Computed values

Q: What does transition-state theory on optB88-vdW//r²SCAN+rVV10 give for the reaction [C4H9S]* + MoO2(acac)2 → acac* + [C4H9S]MoO2(acac) (MoO2(acac)2 = bis(acetylacetonato)dioxomolybdenum) at a full inhibitor layer of butanethiol (bound by BuSH → C4H9S* + ½ H2; 6.1 per nm²), less one molecule per cell, on bare tungsten(110) (1.48 nm² cell, gas at 10 Pa) (remark: not checked against measurements; from a constrained structure, not a true saddle; its electronic state is in doubt; the reference layer relaxed to a lower form; with estimated vibrations)?
A: The log10 of the rate constant of the reaction from the adsorbed state in s⁻¹ (250 °C) is -29.4.

Q: What does transition-state theory on rev-vdW-DF2//r²SCAN+rVV10 give for the reaction O-H* + Mo(cht)(CO)3 → O-Mo(CO)3(cht·H)* (Mo(cht)(CO)3 = tricarbonyl(cycloheptatriene)molybdenum) on amorphous HfO2 with 6.7 OH per 100 Å² of surface (1.19 nm² cell, gas at 10 Pa) (remark: this method missed its lab check on sticking probabilities; a higher saddle may lie on the way; a lower path may exist; one patch of a glass that a learned potential made; with estimated vibrations)?
A: The log10 of the rate constant of the reaction from the adsorbed state in s⁻¹ (250 °C) is -3.5.

Task: estimate the transition-state theory on rev-vdW-DF2//r²SCAN+rVV10 result for the reaction O-[C5H13O2Si]* + MoCl5 → O-MoCl4* + [C5H13O2Si]Cl at a full inhibitor layer of trimethoxy(propyl)silane (bound by Si(nPr)(OMe)3 + H* → SiC5H13O2* + CH4O; 1.6 per nm²) on amorphous Ta2O5 with 4.7 OH per nm² (1.27 nm² cell, gas at 10 Pa) (remark: not checked against measurements; an unconfirmed saddle; one patch of a glass that a learned potential made; the slab has a lower form; with estimated vibrations).
Answer: log10 of the rate constant of the reaction from the adsorbed state in s⁻¹ (400 °C) 0.1

Task: estimate the transition-state theory on optB88-vdW//r²SCAN+rVV10 result for the reaction O-H* + MoCl5 → O-MoCl4* + HCl at a full inhibitor layer of octylphosphonic acid (bound by OctPO3H2 → OctPO3H2*; 4.5 per nm²), less one molecule per cell, on amorphous Al2O3 with 7.2 OH per nm² (1.11 nm² cell, gas at 10 Pa) (remark: not checked against measurements; from a constrained structure, not a true saddle; one patch of a glass that a learned potential made; the reference layer relaxed to a lower form; the slab has a lower form; the true top may be higher; with estimated vibrations).
Answer: log10 of the rate constant of the reaction from the adsorbed state in s⁻¹ (400 °C) 0.4

Q: What does transition-state theory on optB88-vdW//r²SCAN+rVV10 give for the reaction [C6H4FN]H* + Ru(EtCp)2 → [C6H4FN]Ru(EtCp)* + EtCpH (Ru(EtCp)2 = bis(ethylcyclopentadienyl)ruthenium) at a full inhibitor layer of FC6H4NH2 (bound by FC6H4NH2 → C6H5NF* + ½ H2; 2.5 per nm²), less one molecule per cell, on bare ruthenium(0001) (1.57 nm² cell, gas at 10 Pa) (remark: not checked against measurements; with estimated vibrations)?
A: The log10 of the rate constant of the reaction from the adsorbed state in s⁻¹ (250 °C) is -9.7.

Q: What does transition-state theory on rev-vdW-DF2//r²SCAN+rVV10 give for the reaction Ta(NtBu)(NMe2)3 → Ta(NtBu)(NMe2)2* + NMe2* (Ta(NtBu)(NMe2)3 = (tert-butylimido)tris(dimethylamido)tantalum) at a full inhibitor layer of aniline (bound by aniline → C6H6N* + ½ H2; 5.4 per nm²), less one molecule per cell, on bare copper(111) (1.48 nm² cell, gas at 10 Pa) (remark: not checked against measurements; a surface atom is drawn up, over an unknown barrier; from a constrained structure, not a true saddle; the inhibitors move aside, over an unknown barrier; with estimated vibrations)?
A: The log10 of the rate constant of the reaction from the adsorbed state in s⁻¹ (250 °C) is -17.9.

Task: estimate the transition-state theory on ωB97M-V//r²SCAN+rVV10 result for the reaction O-[C3H9Si]* + Ru(EtCp)2 → O-Ru(EtCp)* + [C3H9Si]EtCp (Ru(EtCp)2 = bis(ethylcyclopentadienyl)ruthenium) at a full inhibitor layer of (dimethylamino)trimethylsilane (bound by SiMe3(NMe2) + H* → SiC3H9* + C2H7N; 2.5 per nm²), less one molecule per cell, on amorphous Si2N2O (1.7 NH2/nm², 3.4 OH/nm², 3.4 NH/nm²) (1.18 nm² cell, gas at 10 Pa) (remark: not checked against measurements; a higher saddle may lie on the way; from a constrained structure, not a true saddle; its edge-sharing tetrahedra may be unusually reactive; one patch of a glass that a learned potential made; the slab has a lower form; with estimated vibrations).
Answer: log10 of the rate constant of the reaction from the adsorbed state in s⁻¹ (250 °C) -28.7

Q: What does transition-state theory on rev-vdW-DF2//r²SCAN+rVV10 give for the reaction [C4H9S]* + MoO2Cl2 → Cl* + [C4H9S]MoO2Cl at a full inhibitor layer of butanethiol (bound by BuSH → C4H9S* + ½ H2; 6.5 per nm²) on NiAl(110) (clean surface) (0.92 nm² cell, gas at 10 Pa) (remark: not checked against measurements; a lower path may exist; an inhibitor lifts off the surface, over an unknown barrier; from a constrained structure, not a true saddle; includes a rearrangement of the surface; the top may be a constrained point on the way into the layer; with estimated vibrations)?
A: The log10 of the rate constant of the reaction from the adsorbed state in s⁻¹ (400 °C) is -0.4 and the log10 of the reaction probability per collision (400 °C) is -13.8.